Simulation summary

Calculations on Ba2Al3Si (space group Pmm2) with r2SCAN yield a mean atomic volume of 30 Å³ per atom. Calculations on TlSbTe2 (space group R-3m) with HSE06 yield a calculated E_gap of 0.3 eV. Calculations on YHf15N8 (space group Imm2) with r2SCAN yield a net spin moment of 0.0 μB per atom. With r2SCAN, we obtain for double perovskite Ba2ScNbO6 (space group Fm-3m) a surface oxygen vacancy formation energy of 5.81 eV. Calculations on Co3GaSnS2 (space group R-3m) with HSE06 yield a calculated E_gap of 0.4 eV. Calculations on Sr7ZrSi6O21 (space group R-3) with r2SCAN yield a density of 3.95 g/cm^3, an energy above the convex hull of competing phases of 24 meV/atom and an E_coh per atom of 6.32 eV atom⁻¹. With r2SCAN, we obtain for walstromite (BaCa2Si3O9) a density of 3.71 g/cm^3, an energy above the convex hull of competing phases of -8 meV/atom and an E_coh per atom of 6.33 eV atom⁻¹. Measurements on it find a density of 3.73 g/cm³ (walstromite, synthetic, X-ray cell). With r2SCAN, we obtain for BiHf15N8 (space group Imm2) a density of 13.21 g/cm^3, an energy above the convex hull of competing phases of 202 meV/atom, an E_coh per atom of 6.84 eV atom⁻¹ and an electronic density of states at the Fermi level N(E_F) of 0.49 per eV per atom. With r2SCAN, we obtain for alpha-quartz SiO2 (space group P3121) a calculated E_gap of 6.6 eV. Experiment gives it a band gap of 9.0 eV (quartz, approximate). With the study of doping limits (r2SCAN+rVV10, against HSE06's band edges), we obtain for Hg2Cd2ZnTe5 (space group I-4m2) an n-type Fermi-level limit below E_C of -0.10 eV and an E_F − E_V at the p-type doping limit of -0.35 eV. With HSE06, we obtain for Li23CuNb8O32 (space group Cm) a net spin moment of 0.0 μB per atom. With band alignment in G0W0 (on r2SCAN's bands), we obtain for the (100) surface of Li2MgGeTe4 (space group I-4) (against: CdTe) an electron injection barrier from CdTe (G0W0) of 0.50 eV, a G0W0 valence band offset (hole barrier) from CdTe of 0.09 eV and a G0W0 limiting barrier height from CdTe of 0.09 eV. With r2SCAN, we obtain for RuH (space group Fm-3m) a formation energy per atom of 0.1 eV atom⁻¹. Calculations on the (102) surface of SrIrAl4Si2 (space group P4/mmm) with r2SCAN yield a surface energy of 1.0 J m-2. With r2SCAN, we obtain for the (31-2) surface of YZr4N4 (space group C2/m) a surface energy of 1.5 J m-2. Calculations on the (110) surface of La2Pd2Pb (space group P4/mbm) with r2SCAN yield a surface energy of 1.0 J m-2. Calculations on the (151) surface of YCoSi2 (space group Cmcm) (without spin polarization) with r2SCAN yield a surface energy of 1.7 J m-2. Calculations on the (111) surface of Hf2ZnSb3 (space group P-4m2) with r2SCAN yield a surface energy of 0.9 J m-2. With r2SCAN, we obtain for the B interstitial in antiperovskite Sc3InN a binding energy E_b of one inserted B atom of -1.46 eV, a volume change on inserting one B atom of 9.8 Å^3 and a net cell magnetic moment change ΔM for one added B atom of 0.00 Bohr magnetons. Calculations on LuOI (space group P4/nmm) with DD-r2SCANH with spin-orbit coupling yield a calculated E_gap of 4.8 eV. With r2SCAN+D4, we obtain for PrIrI (space group P-3m1) (remark: 4f moments left out) a net spin moment of 0.0 μB per atom. With r2SCAN+rVV10, we obtain for CaLa5Se8 (space group I-4) an elongation of the Wulff shape of 1, a Wulff shape flatness of 1.029, a mean surface energy of the equilibrium morphology of 0.80 J m-2, an E_form (5 nm NP) of -2.171 eV atom⁻¹ and a Wadell sphericity of the Wulff polyhedron of 0.97. Calculations on BaZnS2 (space group Pnma) with r2SCAN yield a modulus of rigidity (G) of 27 GPa and a Young modulus of 70 GPa. With r2SCAN+U, we obtain for Cu15Mg8NiO32 (space group C2/m) a density of 4.61 g/cm^3. Calculations on Hf3Zr5N8 (space group R-3m) with LDA yield a formation energy per atom of -2.1 eV atom⁻¹. With the study of doping limits (r2SCAN, against HSE06's band edges), we obtain for Ca5In2Sb6 (space group Pbam) an n-type Fermi-level limit below E_C of -0.27 eV and an E_F − E_V at the p-type doping limit of -0.55 eV. With HSE06, we obtain for Cu2CdGeSe3S (space group Cm) a calculated E_gap of 1.1 eV. Calculations on the (10-10) surface of Hf3GeN2 (space group P63/mmc) with RPBE yield a RPBE adsorption energy of N of -0.85 eV. With r2SCAN+rVV10, we obtain for Mg4TiN4 (space group P-1) a density of 3.14 g/cm^3, an energy above the convex hull of competing phases of 43 meV/atom and an E_coh per atom of 4.70 eV atom⁻¹. Calculations on the (010) surface of BaNiSi2 (space group Cmcm) (no spin) with r2SCAN yield a surface energy of 0.6 J m-2. With r2SCAN, we obtain for wurtz-stannite Cu2HgSiS4 a minimum swap energy ΔE_swap over pairs of unlike atoms of 0.40 eV. With derived from HSE06, and from the study of a defect (r2SCAN, against HSE06's band edges), we obtain for Zr substituting for Ta in Ta9VO25 (space group I-4) an energy separation between the dopant's acceptor level and the closer band edge of 0.99 eV.